Calculated properties

At the DFT-PBEsol level, Sn4S5Se3 (Cm) (-3% biaxial strain in the (001) plane, other dimensions held) shows a mean electron mass of 0.34 m_e.
At the PBE+D3 level, Al3PAsSb (P3m1, #156) shows a mean electron mass of 0.35 m_e.
At the DFT-PBE level, LaLuTa2O8 (C2, #5) (-3.6% (100) biaxial strain) shows a mean electron mass of 1.25 m_e.
At the DFT-PBEsol level, BaSrHf2O6 (Pmm2, #25) (+3% (100) biaxial strain) shows a mean electron mass of 0.57 m_e.